Computed values

Formula & Space group & System & Method & Remark & Result & experiment \\
\hline
Ga$_{3}$AsS$_{3}$ & Cc & - & r2SCAN+rVV10 & - & atomic volume 22.1 Å³/atom & - \\
Eu3ClF6 & P63/m & - & r2SCAN & - & shear modulus G 32 GPa; Young's modulus of elasticity 83 GPa & - \\
dolomite-type SrSn(BO$_{3}$)$_{2}$ & - & - & G0W0 from r2SCAN & - & computed G₀W₀ quasiparticle band gap 7.02 eV & - \\
Hf2Hg & P63/mmc & (10-10) surface & r2SCAN & - & work function Φ 4.03 eV & - \\
Y2AlN3 & Pnma & (100) surface & r2SCAN & - & surface energy per unit area 1.49 J/m^2 & - \\
Ti2Al5Ge & P-4m2 & - & r2SCAN & - & atomic volume 15.5 Å³/atom & - \\
BeGaAlGeN$_{4}$ & I$\bar{4}$ & - & r2SCAN & - & volumetric mass density 4.85 g/cm^3; decomposition energy (negative if stable) 26 meV atom⁻¹; cohesive energy (E$_{coh}$) 5.08 eV atom⁻¹ & - \\
TiRuO3 & R-3 & - & PBEsol & - & net magnetization 0.00 μB/atom & - \\
MnScN & P4/mmm & - & r2SCAN & - & atomic volume 12.5 Å³/atom & - \\
BaSrGe & Pnma & (100)-oriented surface & r2SCAN & on (100), N next to Ba and Sr, H to Ge & E$_{FS}$(NH$_{3}$ dissociation, adjacent fragments, r²SCAN) -1.11 eV & - \\
Co$_{20}$TaSe$_{42}$ & P$\bar{3}$ & - & r2SCAN+rVV10 & - & formation enthalpy -0.33 eV atom⁻¹ & - \\
TiNiRh2 & P63/mmc & (10-11) surface & r2SCAN & - & surface energy per unit area 2.41 J/m^2 & - \\
zirconium dibromide (ZrBr$_{2}$) & P$\bar{1}$ & - & r2SCAN+rVV10 & - & formation enthalpy -1.46 eV atom⁻¹ & ZrBr2 (phase not stated): formation enthalpy -404.6 kJ/mol \\
phenacite-type lithium molybdate & - & interstitial H (H$_{i}$) & r2SCAN, against HSE06's band edges & - & donor transition level below the conduction band minimum 1.75 eV; acceptor CTL w.r.t. VBM 5.23 eV; trap depth of the deepest defect level, relative to the nearest band edge 1.75 eV; formation energy of H_i⁺ at the VBM relative to H$_{2}$ gas -2.28 eV & - \\
Tl$_{6}$Si$_{2}$O$_{7}$ & P$\bar{3}$ & - & HSE06 & - & computed electronic band gap 2.18 eV & - \\
CaTa2O6 & Pm-3 & (110) surface & r2SCAN & - & surface energy per unit area 1.26 J/m^2 & - \\
Al$_{2}$GeO$_{4}$F$_{2}$ & P4$_{2}$/mnm & - & r2SCAN & - & shear modulus G 123 GPa; Young's modulus of elasticity 308 GPa & - \\
NbSbS$_{2}$ & R$\bar{3}$m & - & r2SCAN+rVV10 & the magnetic order is undecided & net magnetization 0.17 μB/atom & - \\
corundum-type titanium(III) oxide & - & (0001)-oriented surface & r2SCAN & - & surface energy per unit area 1.84 J/m^2 & - \\
LaHfN2 & R-3m & - & r2SCAN & - & formation enthalpy -1.79 eV atom⁻¹ & - \\
Sr$_{20}$Ag$_{33}$ & Cm & - & r2SCAN+rVV10 & - & formation enthalpy -0.23 eV atom⁻¹ & - \\
RbBa$_{7}$Sc$_{4}$Nb$_{4}$O$_{24}$ & P$\bar{4}$3m & - & PBEsol & - & formation enthalpy -3.11 eV atom⁻¹ & - \\
barium oxide (BaO) & Cmcm & - & HSE06+D3 & - & computed electronic band gap 3.80 eV & BaO (rocksalt, Fm-3m): band gap 4.0 eV \\
Sn7Nb4O24 & P2/m & - & r2SCAN & - & bulk modulus B$_{0}$ 171 GPa & - \\